r²SCAN+rVV10 predicts that H_i^× in orthorhombic Al2NP [#31] (32-atom supercell, referenced to the pure elements) (remark: doubtful: it includes the strain energy of another functional's geometry) has an energy of formation of 0.5 eV.

LAK predicts that a neutral Hg-on-S antisite (next to 1 Hg and 3 Mg) in Mg2Hg2ZnS5 [Cm] (30-atom cell, from the pure elements) (remark: doubtful: it includes the strain energy of another functional's geometry) has an energy of formation of 4.3 eV.

r²SCAN+rVV10 gives Ir_Sc^× (11-fold site) in rhombohedral Co2IrSc4 [#166] (28-atom supercell, referenced to the pure elements) an energy of formation of 0.1 eV.

LDA predicts that F_i^× in trigonal ZrP2O6F2 [#147] (33-atom supercell, referenced to the pure elements) (remark: doubtful: it includes the strain energy of another functional's geometry) has an energy of formation of -0.5 eV.

MACE-MPA-0 (machine-learned potential) predicts that a neutral Ir vacancy in Sr2IrZn [R3m] (28-atom cell, from the pure elements) has an energy of formation of 0.7 eV.

OFR2 gives As_i^× in tetragonal Ir4La2GeAs3 [#115] (30-atom supercell, referenced to the pure elements) (remark: doubtful: it includes the strain energy of another functional's geometry) an energy of formation of 2.9 eV.

PET-OMat-S (machine-learned potential) gives In_P^× (site 1 of 2) in orthorhombic Ga2In2P3As [#38] (32-atom supercell, referenced to the pure elements) an energy of formation of 2.3 eV.

HSE06+D3(BJ) gives a neutral Zr vacancy in HfZrSe2Te2 [P-3m1] (48-atom cell, from the pure elements) (remark: doubtful: it includes the strain energy of another functional's geometry) an energy of formation of 5.7 eV.

HSE06 gives a neutral Mg vacancy (12-fold site) in SrMg8Zn4 [C2/m] (26-atom cell, from the pure elements) (remark: doubtful: it includes the strain energy of another functional's geometry) an energy of formation of 1.0 eV.

r²SCAN+rVV10 predicts that V_Ta^× (next to 3 Ag, 9 Co and 4 Ta) in rhombohedral AgCo7Ta4 [#166] (36-atom supercell, referenced to the pure elements) (remark: doubtful: it includes the strain energy of another functional's geometry) has an energy of formation of 2.3 eV.

HSE06 gives a neutral Ni vacancy in Y3Ni2Zn [P4/mmm] (24-atom cell, from the pure elements) (remark: doubtful: it includes the strain energy of another functional's geometry) an energy of formation of 1.2 eV.

r²SCAN+D4 gives V_N^× (site 7 of 8) in trigonal Al4GaIn3N8 [#156] (48-atom supercell, referenced to the pure elements) an energy of formation of 2.0 eV.

rVV10 predicts that a neutral Se vacancy (3-fold site) in Te3Se4 [C2/m] (35-atom cell, Te-rich) (remark: doubtful: the cells may differ in a second way, such as a distortion that only some of them made, so their differences needn't come from the stated change) has an energy of formation of 0.6 eV.

AM05 predicts that Sr_Sc^× in monoclinic ZrScSr2O6 [#14] (40-atom supercell, referenced to the pure elements) (remark: doubtful: it includes the strain energy of another functional's geometry) has an energy of formation of 5.7 eV.

SevenNet-0 (machine-learned potential) gives In_As^× in tetragonal In3PAsSb [#115] (24-atom supercell, referenced to the pure elements) an energy of formation of 1.3 eV.

PBEsol predicts that Nb_Sn^× (4-fold site) in tetragonal Sn5Pt5Nb4 [#82] (28-atom supercell, referenced to the pure elements) has an energy of formation of 3.2 eV.